DFT results

Within r2SCAN, Li4Zn3S5 in I-4m2, #119 is found to have a compression modulus of 61 GPa.
CoCu7Al6 in R-3m, #166 was studied in r2SCAN, where its compression modulus equals 149 GPa.
Pd7Se2 in P2_1/c, #14 was studied in r2SCAN, where its compression modulus equals 145 GPa.
MgV3Ru4 in Im-3m was studied in r2SCAN, where its compression modulus equals 235 GPa.
MnZnSb in P2_1/m, #11 was studied in r2SCAN, where its compression modulus equals 59 GPa.
GdTiTaO6 in Pnc2, #30 was studied in r2SCAN, where its compression modulus equals 169 GPa.
PbSnCl2F4 in Cm, #8 was studied in r2SCAN+rVV10, where its compression modulus equals 31 GPa.
CoNiPt2 in P4/mmm, #123 was studied in r2SCAN, where its compression modulus equals 228 GPa.
Within r2SCAN+rVV10, Ge31NbTe8Se24 in R3m, #160 is found to have a compression modulus of 37 GPa.
Within r2SCAN, Zr5Ge4 in P2_1/c, #14 is found to have a compression modulus of 132 GPa.
Within r2SCAN, Ca2PbO4 in Pbam, #55 is found to have a compression modulus of 118 GPa.
Within r2SCAN, Sr23SiO24 in Cm is found to have a compression modulus of 81 GPa.
ErW7Ir2 in P4/mmm, #123 was studied in r2SCAN, where its compression modulus equals 260 GPa.
Within r2SCAN, MnCoPdSn in F-43m, #216 is found to have a compression modulus of 143 GPa.
AgCu2AsTe4 in I-42m was studied in r2SCAN, where its compression modulus equals 52 GPa.
Within r2SCAN+rVV10, LaBi5Sb2S12 in P2_1/m, #11 is found to have a compression modulus of 37 GPa.